According to r²SCAN, VNiPt7Cu (space group Pm) has a formation energy of -0.24 eV/atom.
At the HSE06, with the vacuum from r2SCAN+rVV10 level, an ordered K$_{0.5}$Li$_{0.5}$BiO$_{3}$(0001) slab (space group P$\bar{3}$1m) shows an ionisation energy by HSE06 of 5.76 eV and an electron affinity by HSE06 at the most stable face of 2.51 eV.
According to HSE, LaBi$_{2}$O$_{4}$I (space group P4/mmm) has a calculated band gap of 2.05 eV.
According to GGA-PBEsol, (111)-oriented diamond functionalized with one-third of a monolayer each of chlorine, hydrogen and nitrogen has a grafting energy of 0.533 eV per site.
According to r²SCAN, U$_{3}$Fe$_{4}$Ge$_{4}$ (space group Immm) has a largest atomic moment of 2.69 μB, a magnetisation of 0.14 T and a size of the spin polarisation at Fermi level of 57 %.
In the lab, Li2SO4 (β, P21/c) shows a formation enthalpy of -343.33 kcal/mol. At the r²SCAN level, Li2SO4 (space group I-42d) shows a formation energy of -2.02 eV/atom.
According to r2SCAN+rVV10, the (0001) surface of YZr2Po3Te3 (space group P-31m) has a surface energy of 0.18 J/m2.
According to HSE, TlYS$_{2}$ (space group R$\bar{3}$m) has a calculated least direct gap of 3.25 eV.
According to HSE (32% exact exchange) defect energies with charge neutrality, 90%-Al AlGaN with Si doping of 10^17.6/cm³ at a growth temperature of 1300 °C and a relative chemical potential Δμ(N) of −1.1 eV has a log10 of the free electrons per cm³ of 17.01, a log10 of the fixed negative charges per cm³ of 17.16 and a supersaturation of the donor of -0.0723 eV.
At the r2SCAN+rVV10 level, the (001) surface of alpha-ZrNCl (space group Pmmn) shows a semilocal ionisation energy of 6.68 eV and a semilocal electron affinity of 4.42 eV.
According to r2SCAN+rVV10, the (100) surface of Ba3PtN (space group P21/c) has a surface energy of 0.42 J/m2.
According to r²SCAN, LaRh3B (space group Pm-3m) has a density of 9.86 g/cm³, an energy above competing phases of -39 meV/atom, a cohesive energy of 6.02 eV/atom and a states at Fermi level of 0.57 per eV per atom.